{"formula": "monoclinic TiTa2Se4", "sg": "C2/m", "xc": "HSE06", "total magnetic moment per atom [Bohr magnetons per atom]": 0.3}
{"formula": "monoclinic Li4CrFe3O8", "sg": "P2/m", "case": "(001)-plane biaxial strain: -1.6%", "xc": "PBEsol", "total magnetic moment per atom [Bohr magnetons per atom]": 0.4}
{"formula": "ScMn2Al5", "sg": "I4/mmm", "xc": "PBEsol+SOC", "total magnetic moment per atom [Bohr magnetons per atom]": 0.0}
{"formula": "Cd2FeHgTe4", "sg": "Pmm2", "case": "+1.5% uniaxial strain along [010]", "xc": "PBEsol", "total magnetic moment per atom [Bohr magnetons per atom]": 0.0}
{"formula": "rhombohedral SbNiCl6", "sg": "R-3", "case": "at p = 3 GPa", "xc": "r2SCAN", "total magnetic moment per atom [Bohr magnetons per atom]": 0.1}
{"formula": "tetragonal CoNi2Pd", "sg": "P4/mmm", "case": "(001)-plane biaxial strain: +2%", "xc": "LDA", "total magnetic moment per atom [Bohr magnetons per atom]": 0.8}
{"formula": "hematite (Fe2O3)", "xc": "HSE06", "total magnetic moment per atom [Bohr magnetons per atom]": 2.0, "expt.": "saturation moment per atom 0.002 μB (α (hematite), in a saturating field, along perpendicular to [111], weak ferromagnetic moment of canted antiferromagnet)"}
{"formula": "Fe5GaIn2", "sg": "P4/mmm", "xc": "r2SCAN", "total magnetic moment per atom [Bohr magnetons per atom]": 1.6}
{"formula": "tetragonal Fe4Pt4Ni", "sg": "I4/mmm", "case": "at p = 16 GPa", "xc": "HSE06", "total magnetic moment per atom [Bohr magnetons per atom]": 1.7}
{"formula": "rutile VO2", "sg": "P42/mnm", "case": "-1.5% uniaxial strain along [110]", "xc": "r2SCAN", "total magnetic moment per atom [Bohr magnetons per atom]": 0.3}
{"formula": "rhombohedral CrHfF6", "sg": "R-3", "xc": "PBEsol", "total magnetic moment per atom [Bohr magnetons per atom]": 0.5}
{"formula": "rhombohedral TaCo", "sg": "R-3m", "xc": "HISS", "remark": "doubtful: it relaxed to a cell whose proportions differ from the given one's by over 8%", "total magnetic moment per atom [Bohr magnetons per atom]": 0.9}
{"formula": "trigonal Ta3Co7FeAl", "sg": "P3m1", "xc": "SOGGA", "total magnetic moment per atom [Bohr magnetons per atom]": 0.2}
{"formula": "tetragonal Na3CrO4", "sg": "I-42m", "xc": "PBEsol", "total magnetic moment per atom [Bohr magnetons per atom]": 0.1}
{"formula": "cubic RhPtNiGa", "sg": "F-43m", "xc": "r2SCAN", "total magnetic moment per atom [Bohr magnetons per atom]": 0.3}
{"formula": "orthorhombic LaCe2In2", "sg": "Imm2", "xc": "PBEsol", "total magnetic moment per atom [Bohr magnetons per atom]": 0.3}
{"formula": "tetragonal FePt4Pd", "sg": "P4/mmm", "case": "uud spin arrangement", "xc": "r2SCAN", "total magnetic moment per atom [Bohr magnetons per atom]": 0.2}
{"formula": "tetragonal Mn8Al", "sg": "I4/mmm", "xc": "PBEsol", "total magnetic moment per atom [Bohr magnetons per atom]": 0.6}
{"formula": "hexagonal Ni6ZnSn", "sg": "P-6m2", "xc": "optB88-vdW", "total magnetic moment per atom [Bohr magnetons per atom]": 0.1}
{"formula": "Rb2CoF6", "sg": "Fm-3m", "case": "-3.6% uniaxial strain along [001]", "xc": "HSE06", "total magnetic moment per atom [Bohr magnetons per atom]": 0.1}
{"formula": "MoCo7", "sg": "P-6m2", "xc": "r2SCAN", "remark": "doubtful", "total magnetic moment per atom [Bohr magnetons per atom]": 1.2}
{"formula": "monoclinic PdCrTe4", "sg": "P2/m", "xc": "r²SCAN+rVV10", "total magnetic moment per atom [Bohr magnetons per atom]": 0.5}
{"formula": "trigonal Li2VF6", "sg": "P-31m", "xc": "r2SCAN", "total magnetic moment per atom [Bohr magnetons per atom]": 0.1}
{"formula": "monoclinic VAu4", "sg": "C2/m", "case": "(001)-plane biaxial strain: -1.6%", "xc": "HSE06", "total magnetic moment per atom [Bohr magnetons per atom]": 0.0, "expt.": "unstrained VAu4 (I4/m): saturation moment per atom 0.2 μB (0 K, approximate value, ordered alloy)"}